Simulation summary

r²SCAN predicts that the recoil ejection of MgF from the surface of initially clean MgO(100) in which O is replaced by 2 F, 0.7 per square nanometre (kick away from the surface along its normal, on MgF as a whole incl. bridging ligands, 4 Mg-O, 1 Mg-F and 1 F-Mg anchoring bonds, Mg 1.41 Å below the topmost atom, 1.41 nm² cell, 0 K) has a mean length of its Mg-O bonds to the surface before the kick of 2.17 Å, a d(Mg–F) for the bond to the surface before the kick of 2.36 Å, a d(F–Mg) for the bond to the surface before the kick of 2.05 Å, a Mg-F bond length within the group before the kick of 2.04 Å, a total QTAIM charge of the group prior to recoil of 0.81 e and a Bader charge on the kicked Mg atom before the kick of 1.70 e.